Calculated properties

SrAgSi (strontium silver silicide) (I-4m2, tetragonal); r²SCAN; 4d orbital population per Ag atom (occupied states) 9.8; normalized first moment of the occupied Ag 4d projected density of states about EF -5.22 eV; 3p orbital population per Si atom (occupied states) 3.5; normalized first moment of the occupied Si 3p projected density of states about EF -2.43 eV
Ac2PtN2 (actinium platinum nitride) (I4/mmm, tetragonal); r²SCAN; 5d orbital population per Pt atom (occupied states) 8.7; occupied Pt 5d band center relative to the valence band maximum -2.78 eV; 6d orbital population per Ac atom (occupied states) 1.5; occupied Ac 6d band center relative to the valence band maximum -2.54 eV; 5f orbital population per Ac atom (occupied states) 0.4; occupied Ac 5f band center relative to the valence band maximum -2.27 eV